DFT results

| Compound | Symmetry | Functional | Result |
|---|---|---|---|
| monoclinic Cu1 Ta2 W5 | Pm, No. 6 | r2SCAN | D_calc 17.51 g/cm3; average nearest-neighbour interatomic distance 2.718 Å; a-axis lattice constant 5.490 Å; unit-cell parameter b 4.485 Å; unit-cell parameter c 5.502 Å; ∠(a, c) of the conventional cell 109.8 ° |
| trigonal S8 Sn3 Zr1 | P3m1, No. 156 | r2SCAN+D3(BJ) | D_calc 4.241 g/cm3; average nearest-neighbour interatomic distance 2.567 Å; a-axis lattice constant 3.661 Å; unit-cell parameter c 23.74 Å; ⟨dNN⟩ (Zr site, 6-fold coordination) 2.561 Å |
| monoclinic Co2 Pt1 Si4 Ti1 | Pm, No. 6 | PBEsol | D_calc 7.314 g/cm3; average nearest-neighbour interatomic distance 2.346 Å; a-axis lattice constant 5.490 Å; unit-cell parameter b 3.199 Å; unit-cell parameter c 6.117 Å; ∠(a, c) of the conventional cell 91.11 ° |
| orthorhombic Cd2 Co1 | Fddd, No. 70 | PBEsol | D_calc 9.194 g/cm3; average nearest-neighbour interatomic distance 2.625 Å; a-axis lattice constant 5.177 Å; unit-cell parameter b 8.823 Å; unit-cell parameter c 17.95 Å; ⟨dNN⟩ (Cd site, 4-fold coordination) 2.678 Å |